DFT results

Pb3HgSeTe3 (R3m, #160)
functional: PET-OMat-S (machine-learned potential)
formation energy: -0.26 eV per atom

W4Se5Te3 (Pm)
functional: LDA
remark: doubtful: it includes the strain energy of another functional's geometry
formation energy: -0.39 eV per atom

MoReSe4 (P-6m2)
functional: LDA
remark: doubtful: it includes the strain energy of another functional's geometry
formation energy: -0.37 eV per atom

LuAlTa2Se8 (Cm)
functional: PBEsol
formation energy: -0.77 eV per atom

ordered Ta0.75Nb0.25S2 (Pmm2, #25)
functional: optB88-vdW
remark: doubtful: it includes the strain energy of another functional's geometry
formation energy: -1.29 eV per atom

GeSi3C3Sn (R3m, #160)
functional: r²SCAN
remark: doubtful: it includes the strain energy of another functional's geometry
formation energy: -0.02 eV per atom

MgSnAs2 (R3m)
functional: SCAN
remark: doubtful: it includes the strain energy of another functional's geometry
formation energy: -0.30 eV per atom

In2AlP2Sb (I4mm, #107)
functional: LDA
formation energy: -0.03 eV per atom

In3Ga3N4As2 (P3m1)
functional: PET-MAD-S 1.6 (machine-learned potential)
formation energy: -0.07 eV per atom

ordered Ga0.25Al0.75P (Pmm2, #25)
functional: PBEsol
formation energy: -0.24 eV per atom

YOs4P12 (Im-3, #204)
functional: PBEsol
formation energy: -0.65 eV per atom

NiCuAl3 (P-3m1, #164)
functional: revPBE
remark: doubtful: it includes the strain energy of another functional's geometry
formation energy: -0.41 eV per atom